Simulation summary

| Compound | Case | Theory | Remark | Hf 4f7/2 BE (vs. E_vac of the adsorbate-free surface, one-point calibration to experiment) [eV] |
|---|---|---|---|---|
| clean (-111) face of HfO2 in the monoclinic phase | surface Hf atom (bonded to 6 O and H, and to C of the adsorbate; 1.5 Å below the adsorbate-free surface's top heavy atom) beside intact adsorbed HfCp(NMe2)3, adsorbed at an areal density of 0.76/nm² | PBEsol ΔSCF on r2SCAN+rVV10 geometries | its lab check passed, but had no case like this; its calibration, in a metal, may not carry over; less sure for a transition metal in a compound | 21.22 |